Calculated properties

* La₂MgNiO₆ [R3̄, #148]: r²SCAN+U shifted to the HSE06 gap refractive index at long wavelengths 2.36, electronic permittivity 5.57, refractive index at 589 nm 2.52, birefringence at long wavelengths 0.031, birefringence at 589 nm 0.038, Abbe number 9.7
* cubic Cr₃B₇O₁₃I boracite: r²SCAN+U shifted to the HSE06 gap refractive index at long wavelengths 1.85, electronic permittivity 3.41, refractive index at 589 nm 1.87, Abbe number 45, onset of direct absorption at 1 per μm 3.92 eV, computed onset above band gap 0.08 eV
* SrCu₂O₄ [I4₁/a, #88]: r²SCAN shifted to the HSE06 gap refractive index at long wavelengths 2.52, electronic permittivity 6.36, refractive index at 589 nm 2.88, birefringence at long wavelengths 0.569, birefringence at 589 nm 0.800, onset of direct absorption at 1 per μm 2.42 eV
* RbNa₂CuS₂ [I4/mmm, #139]: r²SCAN+rVV10 shifted to the HSE06 gap refractive index at long wavelengths 1.86, electronic permittivity 3.46, refractive index at 589 nm 1.93, birefringence at long wavelengths 0.156, birefringence at 589 nm 0.178, Abbe number 18